Simulation summary

LAK on r²SCAN geometries predicts that an O atom (bonded to 1 Ga and 2 Zn at 1.82 to 1.90 Å) in InGaZnO4 (amorphous, quench rate = 3 K/ps) (defect-free, melt-quenched sample 2) (remark: such values missed their lab check; a learned potential made the glass) has a quadrupole coupling C_Q of ¹⁷O of 3.27 MHz.

r²SCAN-D4//ωB97X-D3(BJ) gives the gas-phase ion-pair formation e⁻ + MoMeF3 → MoMeF2⁺ + F⁻ + e⁻ (remark: not checked against measurements) a thermochemical threshold energy at 0 K of 10.24 eV.

HSE06-D3(BJ)//r²SCAN+rVV10 gives the reaction Hf(acac)* + Cl* + Hacac(g) → Hf(acac)2* + HCl(g) at a top Hf atom (originally bonded to 4 O and 3 Cl) on chlorinated monoclinic HfO2(-111), with 9.2 Cl per nm² (1.31 nm² cell) (remark: not checked against measurements; includes the strain of a crowded layer; may include a rearrangement of the surface) a reaction energy of the ligand's uptake of -0.41 eV.

PBE0-D3(BJ)//ωB97X-D3(BJ) predicts that the gas-phase ion-pair formation e⁻ + ZrMe4 → ZrMe3⁺ + CH3⁻ + e⁻ (remark: not checked against measurements) has a thermochemical threshold energy at 0 K of 9.46 eV.

transition-state theory on r²SCAN+rVV10 predicts that the reaction [C5H7O2]* + MoCl5 → Cl* + [C5H7O2]MoCl4* at a full inhibitor layer of acetylacetone (enol) (bound by Hacac + OH* → C5H7O2* + H2O; 3.1 per nm²), less one molecule per cell, on amorphous Ta2O5 with 4.7 OH/nm² (1.27 nm² surface unit cell, gas-phase pressure of 10 Pa) (remark: not checked against measurements; in the adsorbed product the ligand only bridges to the surface; one patch of a glass that a learned potential made; the product can fall back, so it assumes a further step that takes 1 s; the slab has a lower form; with estimated vibrations) has a log10 of the net rate per site in s⁻¹, ignoring competing reactions (250 °C) of -5.9, a log10 of the net rate per site in s⁻¹, ignoring competing reactions (400 °C) of -7.1 and a log10 of the net rate per site in s⁻¹, ignoring competing reactions (550 °C) of -8.2.

r2SCAN meta-GGA predicts that a Ga atom (bonded to 4 O at 1.83 to 1.96 Å) in a-In–Ga–Zn–O with cation ratio In:Ga:Zn = 3:2:1 (defect-free, melt-quenched sample 1) (remark: such values missed their lab check; a learned potential made the glass) has a quadrupole coupling C_Q of ⁷¹Ga of -24.4 MHz and a field-gradient asymmetry η of 0.53.

r²SCAN+rVV10 predicts that one CO2 molecule in amorphous SiCN:H with a hydrogen content of 21 at.% (simulation cell Si46N32C26H28) (static geometry at the minimum-energy site of one simulation cell, centre 2.24 Å from the closest atom of the guest-free glass, closest contact O···H = 2.27 Å) (remark: the glass is a bond-switching model; bonds of the glass change; for the intact gas, which may also react with the glass; counted from a lower form of the glass) has a harmonic wavenumber of the guest with the glass held still (7th highest mode) of 90 cm-1, a harmonic wavenumber of the guest with the glass held still (8th highest mode) of 80 cm-1 and a harmonic wavenumber of the guest with the glass held still (9th highest mode) of 60 cm-1.

r²SCAN ΔSCF on r²SCAN+rVV10 geometries predicts that a surface O atom (bonded to Si, and to Xe of the adsorbate; accepting an H bond from O; 0.7 Å below the adsorbate-free surface's top heavy atom) beside reacted XeF2 (split into FXe (on O) and F (on Si)) on amorphous SiO2 with 4.1 OH groups/nm² (adsorbed at an areal density of 0.69/nm²) (remark: its lab check passed, but had no case like this; one small patch, and a learned potential made the glass; the surface is metastable, as it has a lower form; other products may be lower) has a core-level O 1s binding energy (from the vacuum level of the adsorbate-free surface, calibrated to one measured line) of 537.31 eV, a core-level O 1s binding-energy shift (relative to the substrate's own line) of -0.89 eV, an initial-state part of the O 1s shift (relative to the substrate's own line) of 0.03 eV and a final-state (screening) part of the O 1s shift (relative to the substrate's own line) of -0.92 eV.

optB88-vdW//r²SCAN+rVV10 gives an inhibitor layer of aniline (bound by aniline + OH* → C6H6N* + H2O) on hydroxylated (-111) surface of monoclinic ZrO2, with 4.5 bridging OH groups per nm² (in-plane cell area 1.33 nm²) (remark: r2SCAN+rVV10 missed its lab check on layers' densities and losses) a saturation coverage (until sites run out or further molecules gain over 0.5 eV less than the first) of 3.0 molecules per nm².

rev-vdW-DF2 predicts that CH2C(C)CH adsorbed on Ru(0001) precovered with 3.9 O per nm² (1.02 nm² cell) has a shortest bond from adsorbate C to surface Ru of 1.95 Å, a longest C-C bond length within the adsorbate of 1.49 Å and a longest C-H bond length within the adsorbate of 1.10 Å.

HISS predicts that a substitutional copper atom in carbon (C) (Fd-3m, #227) (net spin moment: 2 μB for charge -1, 1 μB for charge -2) (remark: such values missed their lab check) has an emission width at 0 K (electron capture at charge -1) of 0.18 eV and an emission width at 0 K (hole capture at charge -2) of 0.20 eV.

r²SCAN+rVV10 gives Mo(CO)6 adsorbed on a full inhibitor layer of N,N-dimethylaniline (bound by PhNMe2 → C8H10N* + ½ H2; 2.0 per nm²) on clean (110) surface of tungsten (in-plane cell area 1.48 nm²) (remark: not checked against measurements) a molecular adsorption energy (negative if bound) of -0.55 eV.

rev-vdW-DF2 predicts that RhCl(PF3)* on O-precovered Rh(111), 6.0 O nm⁻² (slab cell with a surface area of 1.01 nm²) has a net Bader charge on the adsorbate of 0.22 e, a work function change on adsorption of -0.45 eV and a highest harmonic wavenumber of the adsorbate of 870 cm-1.

ωB97M-V/SMD//B3LYP-D4 with no outer waters predicts that aqueous [Au(NO3)(H2O)] (linear, singlet, ligand bound by 1 O; ligand, in any protonation state: nitrate) has a Wiberg bond order from Au to the ligand's O of 0.35 and a Wiberg bond order from Au to water of 0.30.

r²SCAN with spin–orbit coupling gives Heusler LiAg2In (Fm-3m, #225) (remark: not checked against measurements) a product ρλ of resistivity and mean free path (constant mean free path) of 9.56 ×10⁻¹⁶ Ω m².

r2SCAN meta-GGA gives O on C's site next to interstitial H in 4H-SiC (P63mc) (4H polytype, charge -1, C1 symmetry, atom: the defect's H, with 2 Si as neighbours) an on-site force constant (stiffest axis, with all other atoms held) of 13.0 eV/Å², an on-site force constant (middle axis, with all other atoms held) of 6.59 eV/Å², an on-site force constant (softest axis, with all other atoms held) of 5.15 eV/Å² and a harmonic zero-point energy with H less that with D of 79 meV.